{"compound": "In2B2PSb3", "space_group": "P3m1, No. 156", "method": "PET-OMAD-S (machine-learned potential)", "remark": "without LO-TO splitting", "top optical phonon [cm⁻¹]": 646}
{"compound": "Ti2InC", "space_group": "P6_3/mmc, No. 194", "system": "6 GPa", "method": "LDA (VWN)", "density of states within about 0.2 eV of the Fermi level [states/eV per atom]": 0.304}
{"compound": "PdNi3GeSi3", "space_group": "Pm, No. 6", "method": "PBEsol", "energy of formation [eV per atom]": -0.53}
{"compound": "Ti2N2O", "space_group": "Cmc2_1, No. 36", "method": "PBEsol", "elastic Debye temperature [K]": 415.1}
{"compound": "PtPb3P2", "space_group": "P1, No. 1", "method": "PBEsol", "energy of formation [eV per atom]": 0.00}
{"compound": "ordered SnSe1.5Te0.5", "system": "two-dimensional (2D) nanosheet", "method": "HSE06", "remark": "doubtful: the step to a band edge, which was taken from another method's bands, may not hold here", "ionization potential [eV]": 5.70}
{"compound": "RbSr3AsSe2", "space_group": "P4/mmm, No. 123", "system": "-3% (001) biaxial strain, out-of-plane dimension fixed", "method": "r2SCAN", "mean distance to the nearest neighbour [Å]": 3.087, "shortest distance from As to its first shell of neighbours [Å]": 3.076, "longest distance from As to its first shell of neighbours [Å]": 3.152}
{"compound": "Ti2MnSn", "space_group": "Fm-3m, No. 225", "method": "PBEsol", "remark": "doubtful", "density of states within about 0.2 eV of the Fermi level [states/eV per atom]": 1.338, "mean Fermi velocity [10⁵ m/s]": 1.614}